Computed values

Ba1 Sc1 Si1 (100) surface (space group P4/nmm, tetragonal), 9.5 Å thick; r2SCAN; density of states within about 0.2 eV of the Fermi level: 1.179 states/eV per atom